With HSEsol, we obtain for AgCoCu(1 1 0) in C2/m (film thickness 10.1 Å) (remark: doubtful: the cells may be in different spin or electronic states, so their differences needn't come from the stated change) a magnetization M of 0.68 μ_B/atom.
With MEAM (force field), we obtain for hcp calcium metal(0001) in P63/mmc (film thickness 12.8 Å) a specific surface energy of 0.35 J m⁻².